crystal & space group & theory & remark & mixing enthalpy with respect to F-43m GaSb and F-43m AlSb [meV/atom] \\
\hline
ordered Al0.75Ga0.25Sb & P-43m & MS2 & doubtful: it includes the strain energy of another functional's geometry & 1.899 \\
AlGaSb2 & P-4m2 & PBE0 & doubtful: it includes the strain energy of another functional's geometry & 2.447 \\